First-principles data

crystal & symmetry & functional & net magnetic moment μ [μB/atom] \\
\hline
CuLiO$_{2}$ & Pmmn & r2SCAN meta-GGA & 0.00 \\